formula & case & method & h_Ru above the clean-surface top atomic plane [Å] & Ru displacement from the ideal lattice site [Å] & r(Ru–nearest Si) [Å] & q$_{Bader}$(Ru) [e] & Δr$_{max}$ (host atoms) [Å] \\
\hline
substitutional Ru on one Sc site 2.6 Å below the Sc-terminated ScSi(010) surface & axes c < a < b & rev-vdW-DF2 & -2.82 & 0.39 & 2.48 & -0.63 & 0.19 \\